Calculated properties

According to LAK ΔSCF on r²SCAN geometries, an O atom (of a hydroxyl; neighbours In at 2.23 Å (which has 5 O), In at 2.26 Å (5 O), Zn at 2.37 Å (4 O); H at 0.966 Å; 0.97 Å from the defect) at interstitial H (charge +1; as a hydroxyl; nearest metals In at 2.7 Å, In at 2.8 Å, Zn at 2.9 Å, In at 3.2 Å and In at 3.6 Å) in InGaZnO4 in a low-density amorphous state at 4.75 g/cm³ (remark: a learned potential made the glass; includes a lasting rearrangement of the glass; without the cell's charged background, about 0.2 eV higher per unit of positive charge) has a core-level O 1s binding-energy shift (relative to its element's mean in the defect-free film) of 2.06 eV.